Simulation summary

Q: What does RPBE give for a manganese cluster of 6 atoms on Ru(0001) precovered with a complete H layer in fcc threefold hollows (unreacted with the surface) (remark: the same calculation in r2SCAN+rVV10 missed its lab check; a larger cell may hold a lower, longer shape; rests on an intact structure that is metastable against reacting with the surface)?
A: The energy of the heaped or upright form less the flat-lying form is 0.04 eV.

Task: estimate the DFT-r2SCAN result for a near-interface Si vacancy with added H at HfSiO4 on Si(001) (3.1 Å into the Si from interface 1, the upper (001) face of Si against HfSiO4) (remark: one site in one model; includes a wider rearrangement of the stack; the same calculation in HSE06 missed its lab check).
Answer: transition level above valence band of Si (0/-1) 0.59 eV

Q: What does PBEsol on HSE06 geometries give for F on O's site next to Ti on Hf's site in HfZrO4 in Pc (polar orthorhombic phase, Hf and Zr in alternate (001) planes, charge -1, spin 1, on the O site with 2 Hf and 1 Zr at a mean 2.11 Å, about C1 symmetry, nucleus: F with 1 Ti at 2.19 Å, 1 Hf at 2.23 Å, 1 Zr at 2.24 Å and 1 O at 2.47 Å, part of the defect, 2.19 Å from the atom with the most spin)?
A: The net spin on the atom (in its Voronoi cell) is 0.032 electrons.

Q: What does transition-state theory on r²SCAN+rVV10 with PBEsol's prefactor give for a Ni monomer at a close-packed step on Nb(110) (remark: this method missed its lab check on barriers; the program warned about an electronic state; the slab's magnetism may be an artefact)?
A: The rate per path of hopping along the step's foot (25 °C) is 170000 s⁻¹, the rate per path of hopping along the step's foot (100 °C) is 4.9e+06 s⁻¹, the rate per path of hopping along the step's foot (250 °C) is 2.2e+08 s⁻¹ and the rate per path of hopping along the step's foot (400 °C) is 1.8e+09 s⁻¹.

Task: estimate the r²SCAN ΔSCF on r²SCAN+rVV10 geometries result for a Cl atom (in Cl3Si; bonded to Si, and to Rh of the surface; one of 2 alike) of the adsorbed product of the step SiCl4 → SiCl3* + Cl* on adsorbate-free Rh (111) facet (coverage 1.01 per nm²) (remark: not checked against measurements; the product may have lower forms).
Answer: core-level Cl 2p3/2 binding-energy shift (relative to Cl bonded to Si in gaseous SiCl4, after adding the adsorbate-free surface's work function) -2.51 eV, initial-state part of the Cl 2p3/2 shift (relative to Cl bonded to Si in gaseous SiCl4, after adding the adsorbate-free surface's work function) 0.42 eV and final-state (screening) part of the Cl 2p3/2 shift (relative to Cl bonded to Si in gaseous SiCl4, after adding the adsorbate-free surface's work function) -2.93 eV

Task: estimate the DFT-r2SCAN result for the 12 O atoms (those within 4 Å of the defect) at interstitial H (charge -1; as H on metal; nearest metals In at 1.8 Å, In at 1.9 Å, In at 2.8 Å, Ga at 3.1 Å and In at 3.5 Å) in amorphous In-Ga-Zn-O (In:Ga:Zn = 5:1:6) (remark: not checked against measurements; a learned potential made the glass; usually not the lowest form at this charge; includes a lasting rearrangement of the glass; without the cell's charged background, about 0.2 eV higher per unit of positive charge).
Answer: mean initial-state O 1s binding-energy shift (relative to the same atoms without the defect) -0.27 eV

Q: What does ωB97M-V/C-PCM//B3LYP-D4 give for the aqueous cleavage of the Si-H bond of Si(SiH3)3-H (a cluster model of silicon) by HF2⁻ (1 further explicit water, etchant at 1 mol/L, associative path) (remark: this method missed its lab check; no saddle was found, so a constrained structure stands in for it; with so few waters the separated reactants lie too high, so the etchant seems too reactive)?
A: The Gibbs energy of the second transition state relative to the separated reactants (Si-H breaks and H transfer, 25 °C) is 93.8 kJ/mol.

Task: estimate the PBEsol on rescaled r²SCAN geometries result for P trapped at a vacancy of Hf in HfN in Fm-3m (P next to 1 N) (remark: not checked against measurements; the small cell strains the interstitial, raising its energy).
Answer: binding energy of interstitial P to the vacancy (positive if they attract, without zero-point energy) 2.86 eV and binding energy of interstitial P to the vacancy (positive if they attract, with zero-point energy from r2SCAN) 2.89 eV

Task: estimate the r²SCAN-D4/SMD//B3LYP-D4 result for the aqueous cleavage of the Ge-O bond of Ge(OH)3-OSiH3 (a cluster model of SiGe's oxide) by OH⁻ (4 further explicit waters, etchant at 1 mol/L, associative path) (remark: this method missed its lab check).
Answer: Gibbs energy of the reactant complex relative to the separated reactants (25 °C) -17.0 kJ/mol, Gibbs energy of the first transition state relative to the separated reactants (Ge-O forms, 25 °C) 6.2 kJ/mol, Gibbs energy of the first intermediate relative to the separated reactants (adduct, 25 °C) -0.3 kJ/mol, Gibbs energy of the second intermediate relative to the separated reactants (adduct, 25 °C) -31.3 kJ/mol, Gibbs energy of the third transition state relative to the separated reactants (Ge-O breaks, 25 °C) -6.4 kJ/mol and Gibbs energy of the product complex relative to the separated reactants (25 °C) -31.2 kJ/mol

Task: estimate the DFT-r2SCAN result for As_i in zircon-type ZrSiO4.
Answer: distance from the As atom to its nearest neighbour, O (charge +5) 1.65 Å, distance from the As atom to its nearest neighbour, O (charge +1) 1.98 Å, distance from the As atom to its nearest neighbour, O (charge -1) 2.03 Å and distance from the As atom to its nearest neighbour, Si (charge -3) 2.22 Å

Task: estimate the r²SCAN on HSE06 geometries result for Os_Zr in monoclinic ZrO2 in P21/c (charge +3, spin 1/2, about C1 symmetry, nucleus: Os with 7 O at 1.82 to 2.20 Å, part of the defect and with the most spin) (remark: transition-metal guests' couplings missed their lab check; the orbital term is left out, and may be large; the isotropic part lacks core polarization; in a test radical the isotropic part was over 25% off the all-electron value).
Answer: axial ¹⁸⁹Os hyperfine coupling b (A∥ = a + 2b) 71.7 MHz

Q: What does HISS give for V_N-Mg_Ga in GaN (net spin 0 μB at charge +2 and 1 μB at charge +1) (remark: one charge is never the lowest (negative U); from an extrapolated curve; such barriers missed their lab check, and real ones can be far lower)?
A: The classical capture barrier from the configuration-coordinate curves (electron capture at charge +2) is 0.79 eV.

Task: estimate the DFT-HSE06 result for an O vacancy with extra H and F, near the a-SiO2/a-InGaZnO4 interface (1.2 Å into the amorphous InGaZnO4 from interface 2) (remark: one site in one model; not checked against measurements).
Answer: binding energy (positive if bound) relative to a free H atom and a free F atom (charge +1 before and after) 7.43 eV, binding energy (positive if bound) relative to a free H atom and a free F atom (charge 0 before and after) 7.12 eV and binding energy (positive if bound) relative to a free H atom and a free F atom (Fermi level at the CBM of amorphous InGaZnO4) 7.30 eV

Q: What does HSE06 on r²SCAN geometries give for I-substituted In2O3 (Ia-3, 2.08% of O atoms replaced, dopant density 9.5×10²⁰ cm⁻³) (periodic array of neutral dopants, at the undoped r2SCAN lattice, no spin-orbit coupling) (remark: not checked against measurements)?
A: The calculated mean energy of the lowest impurity band in the gap (above the valence band edge) is 0.15 eV, the calculated bottom of the lowest impurity band in the gap (above the valence band edge) is 0.02 eV, the calculated top of the lowest impurity band in the gap (above the valence band edge) is 0.29 eV, the filling of the lowest impurity band in the gap is 100 %, the share on I of the lowest impurity band in the gap is 18 % and the share on I's neighbors of the lowest impurity band in the gap is 3 %.

Q: What does PBE0-D3(BJ) on r²SCAN+rVV10 geometries give for one He atom in CaMgSi2O6 glass (at one cell's lowest site, centred 2.59 Å from the nearest atom of the undisturbed glass, closest contact He to Ca 2.60 Å) (remark: not checked against measurements; a learned potential made the glass)?
A: The solution energy (from the free gas, negative if bound) is 0.05 eV.

Task: estimate the DFT-r2SCAN result for a Ga atom (bonded to 4 O; 3.97 Å from the defect) at an O vacancy holding one H (charge -1; as H on metal; the missing O was bonded to 3 Ga; nearest metals Ga at 2.0 Å, Ga at 2.2 Å, Ga at 2.2 Å, Ga at 3.4 Å and In at 3.5 Å) in amorphous indium gallium oxide with an atomic In:Ga ratio of 1:5 (remark: such values missed their lab check; a learned potential made the glass; it may ionize in a larger cell; metals trap two of the electrons, and in HSE06 such forms are almost never as stable as charge +1).
Answer: quadrupole coupling C_Q of ⁷¹Ga 15.8 MHz and field-gradient asymmetry η 0.67